DFT results

1. tetragonal O$_4$ThTi in I4$_1$/amd, (310) face: r2SCAN+rVV10 surface energy 1.13 J/m2
2. monoclinic ClO$_2$SbZn in P2$_1$/m, (100) face: HSE06, as a correction to r2SCAN+rVV10 ionisation energy by HSE06 7.73 eV, electron affinity by HSE06 3.84 eV